Calculated properties

Compound; Symmetry; Theory; Density of states within about 0.2 eV of the Fermi energy [states/eV per atom]; Isotropic shear modulus μ (Hill approximation) [GPa]; Polycrystalline Young's modulus (Hill) [GPa]; C11 [GPa]; C12 [GPa]; C13 [GPa]
SrTiN2; R-3m; PBEsol; 0.059; 120.0; 292.4; 310.8; 95.91; 85.62